LiCa2IBr2ClF (P21/m) by r2SCAN+rVV10 => net spin moment 0.00 Bohr magnetons per atom